Simulation summary

Cs2Y2S3Te in P3m1
functional: PET-OMAD-S (machine-learned potential)
elastic stiffness c44: 22.72 GPa
Poisson's ratio (Hill): 0.254
longitudinal wave velocity of the polycrystalline aggregate: 3.924 km/s
v$_t$ (polycrystal): 2.255 km/s
Debye temperature from elastic wave velocities: 240.2 K

Zr-Fe compound Zr$_3$Fe in P4/mmm
functional: PET-OMat-S (machine-learned potential)
elastic stiffness c44: 20.23 GPa
Poisson's ratio (Hill): 0.371
longitudinal wave velocity of the polycrystalline aggregate: 4.479 km/s
v$_t$ (polycrystal): 2.031 km/s
Debye temperature from elastic wave velocities: 253.4 K